Simulation summary

atomic I adsorbed on Si-terminated hexagonal MoSi2(10-11) by rev-vdW-DF2 (remark: the surface itself rearranges) -> shortest bond from adsorbate I to surface Si 2.61 Å, shortest bond from adsorbate I to surface Mo 2.90 Å
SiH₂I₂/Si(100) adsorption system, bare p(2×2) substrate with buckled dimers, non-dissociative adsorption, θ = 0.85 nm⁻² by r2SCAN+rVV10 (remark: at best metastable, as a reacted form is lower in r2SCAN+rVV10) -> shortest bond from adsorbate I to surface Si 2.82 Å, largest change in I-Si bond length on adsorption 0.079 Å, largest change in Si-H bond length on adsorption -0.005 Å
cyclo[CH(SiI₂)CHCHCHCH] adsorbate on PtSi(011) with Si termination (axes b < a < c) by rev-vdW-DF2 -> shortest bond from adsorbate I to surface Si 3.06 Å, shortest bond from adsorbate Si to surface Pt 2.37 Å, shortest bond from adsorbate C to surface Si 1.97 Å, longest I-Si bond length within the adsorbate 2.56 Å, Si-C bond length within the adsorbate 1.89 Å, longest C-C bond length within the adsorbate 1.56 Å
SiI₃N(CH₃)₂ on the Si-terminated C49-TiSi₂(021) surface (a < c < b) by rev-vdW-DF2 (remark: some starts fell apart, so it may be short-lived) -> shortest bond from adsorbate I to surface Si 2.85 Å, shortest bond from adsorbate I to surface Ti 2.94 Å, C-N bond length within the adsorbate 1.48 Å, N-Si bond length within the adsorbate 1.80 Å, longest Si-I bond length within the adsorbate 2.68 Å